Sc4NiRu [P4/mmm]
functional: DFT-r2SCAN
G-modulus: 43.0 GPa
E-modulus: 110 GPa
Poisson's ratio ν: 0.28
mass per unit volume: 4.80 g/cm^3
bulk modulus (K): 79.3 GPa
universal anisotropy index A^U: 0.51

Ga2Po5 [I4/m]
functional: r2SCAN shifted to the HSE06 gap with spin–orbit coupling
real part of the refractive index at 589 nm with the electric field perpendicular to c: 3.29
refractive index n_c at 589 nm: 4.00